Calculated properties

Q: What does optB86b-vdW give for the (010) face of Al5P2As2Sb (No. 8) (6.0 Å film)?
A: The electron affinity is 5.1 eV.

Q: What does TASK give for a sheet of 3R-WS2 (R3m) (2 layers)?
A: The electron affinity is 3.8 eV.

Q: What does DFT (r2SCAN) give for the neutral point defect Pb_Cd in a sheet of CdPb3SSe3 (32-atom cell) (remark: doubtful)?
A: The electron affinity is 3.2 eV.

Q: What does HSE12 give for the (100) face of SrSeO3 (No. 11) (12.6 Å film)?
A: The electron affinity is 0.7 eV.

Task: estimate the LAK result for the (100) surface of In3PAs2 (Imm2) (8.5 Å film).
Answer: electron affinity 3.8 eV

Q: What does DFT (r2SCAN) give for the (010) surface of Ti2HgBr4 (C2/m) (5.2 Å film)?
A: The electron affinity is 3.8 eV.

Task: estimate the rMS-RPBEl result for the (100) face of BiCaLi (No. 62) (15.4 Å film).
Answer: electron affinity 2.6 eV

Q: What does HSE12s give for the (010) face of AlCs6Sb3 (No. 11) (6.4 Å film)?
A: The electron affinity is 1.4 eV.

Q: What does AM05 give for the (101) face of scheelite-type VYO4 (9.1 Å film)?
A: The electron affinity is 2.7 eV.

Q: What does MS2 give for the (100) face of Al2GaAs3 (No. 31) (12.1 Å film)?
A: The electron affinity is 4.2 eV.

Q: What does DFT (r2SCAN) give for a film with its surfaces parallel to the (11-20) planes of RbBS2 (about 8 Å thick, with K for the outermost Rb)?
A: The electron affinity is 1.2 eV.

Q: What does HISS give for the (110) face of NH4At (No. 215) (12.3 Å film)?
A: The electron affinity is 2.2 eV.

Q: What does r²SCAN+D3(BJ) give for an atomically thin sheet of In2S2Se (No. 166) (1 layer)?
A: The electron affinity is 5.8 eV.

Task: estimate the rVV10 result for an atomically thin sheet of RhPCl2 (No. 156) (2 layers) (remark: doubtful).
Answer: electron affinity 6.1 eV

Task: estimate the DFT (LDA) result for the (100) surface of CdAs2 (P41212) (8.4 Å film).
Answer: electron affinity 4.5 eV

Task: estimate the r²SCAN+rVV10 result for an atomically thin sheet of SnZrS3Se (No. 8) (1 layer) (remark: doubtful: the smearing may have much effect on the result).
Answer: electron affinity 6.2 eV

Q: What does r²SCAN+rVV10 give for the (100) surface of RbNa2Bi (Pmmn) (10.9 Å film)?
A: The electron affinity is 2.9 eV.

Q: What does HISS+SOC give for the (010) face of Ag2TeS3 (No. 9) (5.7 Å film)?
A: The electron affinity is 3.4 eV.

Task: estimate the DFT (r2SCAN) result for the (11-20) face of AlMoN2 (No. 156) (6.0 Å film).
Answer: electron affinity 3.4 eV

Q: What does DFT-PBEsol give for the (11-20) face of InAsF6 (No. 148) (3.8 Å film)?
A: The electron affinity is 3.8 eV.

Task: estimate the DFT (LDA) result for the (100) face of ZnNaRbS2 (No. 15) (10.1 Å film).
Answer: electron affinity 3.5 eV

Q: What does DFT-PBEsol give for the (010) face of Cu2SiS2Se (No. 44) (5.5 Å film)?
A: The electron affinity is 4.2 eV.

Task: estimate the vdW-DF2 result for an atomically thin sheet of Ge3As2P (No. 12) (2 layers).
Answer: electron affinity 4.3 eV

Q: What does rVV10 give for an atomically thin sheet of PoBiBr (No. 156) (1 layer) (remark: doubtful)?
A: The electron affinity is 4.1 eV.

Q: What does DFT (r2SCAN) give for the (100) face of Cs2GeCl5Br (No. 107) (14.7 Å film)?
A: The electron affinity is 4.7 eV.

Task: estimate the HISS result for the point defect Be_B in a sheet of UB2O6 (1 in 6).
Answer: electron affinity 8.1 eV

Task: estimate the DFT (r2SCAN) result for the (110) surface of RbInPo (Cmcm) (8.9 Å film).
Answer: electron affinity 3.7 eV

Q: What does DFT-PBEsol give for the (11-20) face of Al3InPAs3 (No. 160) (4.1 Å film)?
A: The electron affinity is 3.8 eV.

Q: What does rev-vdW-DF2 give for the (111) face of PdRb2F6 (No. 225) (14.8 Å film)?
A: The electron affinity is 4.4 eV.

Q: What does HISS give for the (11-20) face of ZnSrOTe (No. 186) (6.2 Å film)?
A: The electron affinity is 2.0 eV.

Task: estimate the HSE12 result for a film with its surfaces parallel to the (111) planes of ThCs2I6 (about 14 Å thick (on the ordered crystal's own axes)).
Answer: electron affinity 2.4 eV

Task: estimate the DFT (r2SCAN) result for the (10-11) surface of CoAs2O6 (P-31m) (9.1 Å film) (remark: not the ground state).
Answer: electron affinity 5.2 eV